DFT results

Formula	Case	Functional	Lattice constant a [Å]	Lattice constant b [Å]	Mean distance to the nearest neighbour [Å]	Height between the outermost atoms [Å]	Shortest distance from S to its first shell of neighbours [Å]	Longest distance from S to its first shell of neighbours [Å]
CoNbS4	sheet, uniaxial ε = +1% along the shortest lattice translation	DFT (PBE)	3.399	5.371	2.332	3.053	2.310	2.467